Calculated properties

Within RPBE//r²SCAN+rVV10, the removal of one surface atom as GeCl2(g) on Cl-saturated Ge(111) (one Cl bonded to each top Ge atom) after 4.8 Cl per nm² has been adsorbed (1.25 nm² surface cell) (remark: not checked against measurements; a rebuilt layer, which a real surface needn't reach; an upper bound) is found to have a lowest removal energy found among the sites, with any ligands supplied by the surface of 0.32 eV.

The removal of one surface atom as NH3(g) on GaN(10$\bar{1}$0) slab, initially bare, with H surface coverage of 18.3 atoms per square nanometre (0.99 nm² surface cell) was studied in r²SCAN+rVV10 (remark: not checked against measurements; a rebuilt layer, which a real surface needn't reach; an upper bound), where its lowest removal energy found among the sites, with any ligands supplied by the surface equals 2.62 eV.

The removal of one surface atom as CO2(g) on hexagonal 4H-SiC(11$\bar{2}$0), initially bare, with O adsorbed at 29.8 per nm² (1.07 nm² surface cell) was studied in HSE06//r²SCAN+rVV10 (remark: not checked against measurements; a rebuilt layer, which a real surface needn't reach; an upper bound), where its lowest removal energy found among the sites, with any ligands supplied by the surface equals -0.24 eV.

The removal of one surface atom as Zr(g) on initially clean ZrN(100) with 4.8 nm⁻² N exchanged for O (0.84 nm² surface cell) was studied in r²SCAN+rVV10 (remark: not checked against measurements; an upper bound), where its lowest removal energy found among the sites, with any ligands supplied by the surface equals 7.30 eV.

Within RPBE//r²SCAN+rVV10, the removal of one surface atom as Ni(g) on initially bare NiSi(010), in the setting Pnma, whose b is the shortest axis, after adsorbing 28.3 O per nm² (1.13 nm² cell) (remark: not checked against measurements; a rebuilt layer, which a real surface needn't reach; an upper bound; r2SCAN+rVV10's magnetism here may be an artefact; the starting surface has a lower form) is found to have a lowest removal energy found among the sites, with any ligands supplied by the surface of 4.10 eV.

The removal of one surface atom as CF(g) on initially bare diamond(100), with symmetric dimers (2×1), after adsorbing 11.9 HF per nm² (1.01 nm² surface cell) was studied in RPBE//r²SCAN+rVV10 (remark: not checked against measurements; an upper bound; r2SCAN+rVV10's magnetism here may be an artefact), where its lowest removal energy found among the sites, with any ligands supplied by the surface equals 8.11 eV.

Within r²SCAN+rVV10, the removal of one surface atom as SiF4(g) on clean (2×2) adatom-reconstructed Si(111) surface, with rest atoms, after uptake of 15.6 F atoms/nm² (1.53 nm² surface cell) (remark: not checked against measurements; a rebuilt layer, which a real surface needn't reach; an upper bound) is found to have a lowest removal energy found among the sites, with any ligands supplied by the surface of 2.16 eV.

The removal of one surface atom as Ru(g) on initially bare Ru(10-10), after adsorbing 8.7 Cl per nm² (0.92 nm² cell) was studied in rev-vdW-DF2//r²SCAN+rVV10 (remark: not checked against measurements; an upper bound; r2SCAN+rVV10's magnetism here may be an artefact), where its lowest removal energy found among the sites, with any ligands supplied by the surface equals 7.71 eV.

Within rev-vdW-DF2//r²SCAN+rVV10, the removal of one surface atom as NH3(g) on initially bare β-Si$_3$N$_4$(10$\bar{1}$0) surface at an adsorbed H coverage of 3.0 nm⁻² (1.32 nm² surface cell) (remark: not checked against measurements; a rebuilt layer, which a real surface needn't reach; an upper bound) is found to have a lowest removal energy found among the sites, with any ligands supplied by the surface of 5.03 eV.

Within r²SCAN+rVV10, the removal of one surface atom as SiO(g) on reconstructed clean C54-TiSi$_2$(001) after adsorption of 7.7 O per nm² (1.57 nm² surface cell) (remark: not checked against measurements; a rebuilt layer, which a real surface needn't reach; an upper bound; r2SCAN+rVV10's magnetism here may be an artefact) is found to have a lowest removal energy found among the sites, with any ligands supplied by the surface of 3.98 eV.

The removal of one surface atom as TiCl4(g) on bare tetragonal SrTiO$_3$(001), SrO-ended, after 5.0 O per nm² were each replaced by 2 Cl (1.21 nm² surface cell) was studied in RPBE//r²SCAN+rVV10 (remark: not checked against measurements; a rebuilt layer, which a real surface needn't reach; an upper bound), where its lowest removal energy found among the sites, with any ligands supplied by the surface equals 4.32 eV.

The removal of one surface atom as TiCl4(g) on surface obtained by adsorbing 7.8 HCl per nm² on the bare (101) face of anatase TiO$_2$ (1.16 nm² surface cell) was studied in r²SCAN+rVV10 (remark: not checked against measurements; a rebuilt layer, which a real surface needn't reach; an upper bound), where its lowest removal energy found among the sites, with any ligands supplied by the surface equals 2.55 eV.

The removal of one surface atom as LaF3(g) on fluorinated h-La$_2$O$_3$(0001) with F, rearranged, at 0.8 adsorbed HF per nm² (1.20 nm² surface cell) was studied in HSE06//r²SCAN+rVV10 (remark: not checked against measurements; a rebuilt layer, which a real surface needn't reach; an upper bound), where its lowest removal energy found among the sites, with any ligands supplied by the surface equals 5.36 eV.

Within HSE06//r²SCAN+rVV10, the removal of one surface atom as AlF3(g) on structurally rearranged fluorine-bearing amorphous Al$_2$O$_3$ with 3.6 oxygen atoms per square nanometer each replaced by 2 F (1.11 nm² surface cell) (remark: not checked against measurements; a rebuilt layer, which a real surface needn't reach; an upper bound; one patch of a glass that a learned potential made) is found to have a lowest removal energy found among the sites, with any ligands supplied by the surface of 4.61 eV.

Within rev-vdW-DF2//r²SCAN+rVV10, the removal of one surface atom as YF3(g) on HF adsorbed at 3.1 nm⁻² on fluorinated bixbyite Y$_2$O$_3$(111) bearing 3.1 bridge-bonded F per nm² (1.94 nm² surface cell) (remark: not checked against measurements; a rebuilt layer, which a real surface needn't reach; an upper bound) is found to have a lowest removal energy found among the sites, with any ligands supplied by the surface of 7.17 eV.

Within r²SCAN+rVV10, the removal of one surface atom as IrF4(g) on Ir(111), with a quarter layer of O in fcc hollows (2×2), after adsorbing 23.6 F per nm² (1.02 nm² cell) (remark: not checked against measurements; a rebuilt layer, which a real surface needn't reach; an upper bound) is found to have a lowest removal energy found among the sites, with any ligands supplied by the surface of 0.94 eV.

The removal of one surface atom as Mo(g) on initially bare Mo(211), after adsorbing 12.4 N per nm² (0.97 nm² cell) was studied in r²SCAN+rVV10 (remark: not checked against measurements; a rebuilt layer, which a real surface needn't reach; an upper bound; its electronic state is in doubt; r2SCAN+rVV10's magnetism here may be an artefact), where its lowest removal energy found among the sites, with any ligands supplied by the surface equals 7.26 eV.

The removal of one surface atom as AsBr3(g) on initially bare GaAs(110), after adsorbing 2.2 HBr per nm² (1.35 nm² cell) was studied in r²SCAN+rVV10 (remark: not checked against measurements; an upper bound), where its lowest removal energy found among the sites, with any ligands supplied by the surface equals 6.34 eV.

The removal of one surface atom as CoCl3(g) on initially bare Co(0001), after adsorbing 6.3 Cl per nm² (0.63 nm² cell) was studied in RPBE//r²SCAN+rVV10 (remark: not checked against measurements; an upper bound), where its lowest removal energy found among the sites, with any ligands supplied by the surface equals 4.64 eV.

Within r²SCAN+rVV10, the removal of one surface atom as Co(g) on CoSi$_2$(111) (Si/Co/Si trilayer termination) + 0.9 S/nm² (adsorbed on the bare surface) (1.10 nm² surface cell) (remark: not checked against measurements; an upper bound) is found to have a lowest removal energy found among the sites, with any ligands supplied by the surface of 5.62 eV.

The removal of one surface atom as NF3(g) on initially bare cubic TaN(100), after replacing 7.8 N per nm² by 3 F each (0.77 nm² cell) was studied in rev-vdW-DF2//r²SCAN+rVV10 (remark: not checked against measurements; a rebuilt layer, which a real surface needn't reach; an upper bound; r2SCAN+rVV10's magnetism here may be an artefact; the slab may be too thin; the starting surface has a lower form), where its lowest removal energy found among the sites, with any ligands supplied by the surface equals 14.99 eV.

The removal of one surface atom as RhF3(g) on initially bare Rh(100), after adsorbing 3.5 F per nm² (1.15 nm² cell) was studied in RPBE//r²SCAN+rVV10 (remark: not checked against measurements; an upper bound), where its lowest removal energy found among the sites, with any ligands supplied by the surface equals 4.03 eV.

The removal of one surface atom as AuO(g) on Au(111) slab, initially bare, with O surface coverage of 27.5 atoms per square nanometre (0.87 nm² surface cell) was studied in RPBE//r²SCAN+rVV10 (remark: not checked against measurements; a rebuilt layer, which a real surface needn't reach; an upper bound), where its lowest removal energy found among the sites, with any ligands supplied by the surface equals 3.32 eV.

The removal of one surface atom as NH3(g) on AlN(0001), with OH on three in four of the top Al atoms and H2O on the rest, after adsorbing 2.0 HCl per nm² (1.00 nm² cell) was studied in RPBE//r²SCAN+rVV10 (remark: not checked against measurements; a rebuilt layer, which a real surface needn't reach; an upper bound; the polar slab has an unscreened field; the starting surface has a lower form), where its lowest removal energy found among the sites, with any ligands supplied by the surface equals 2.15 eV.